{"formula": "Ge in Rh at 850 K", "xc": "r2SCAN", "ΔG_seg (bulk → GB) [eV]": -0.598, "GB segregation energy at the energetically preferred site [eV]": -0.888, "excess volume per solute atom [Å³]": 0.306}
{"formula": "P2₁/c ZrO₂ (110)/P4/nbm BaAl₂Te₄ (100)", "xc": "r2SCAN+rVV10 with HSE06 band edges", "hole barrier from ZrO₂ into BaAl₂Te₄ [eV]": -0.80, "electron barrier from BaAl₂Te₄ into ZrO₂ [eV]": 2.39}
{"formula": "PtSn₂/4H-SiC (0001) metal-semiconductor junction", "xc": "r2SCAN with HSE06 band edges", "remark": "this method failed its lab check", "electron injection barrier [eV]": 1.46, "hole injection barrier [eV]": 1.68}
{"formula": "Tl (0001) on Al₂O₃ (11−20) (corundum type)", "xc": "r2SCAN+rVV10", "equilibrium interface separation deq [Å]": 2.43}
{"formula": "film of P2₁3 RhSi (110) on Cmce P (010)", "xc": "r2SCAN+rVV10", "remark": "this method failed a lab check: work of separation", "work of separation [J/m²]": 0.98}
{"formula": "Ag (111) on pseudobrookite-type Ta₃N₅ (110)", "xc": "r2SCAN+rVV10", "equilibrium interface separation deq [Å]": 2.10}
{"formula": "film of Fm-3m Pt (110) on C2/c ZrMo₂O₈ (001)", "xc": "r2SCAN+rVV10", "remark": "this method failed a lab check: work of separation", "work of separation [J/m²]": 1.18}
{"formula": "film of P6₃/mmc Tb (0001) on F-43m AlSb (110)", "xc": "r2SCAN+rVV10", "remark": "this method failed a lab check: work of separation", "work of separation [J/m²]": 1.99}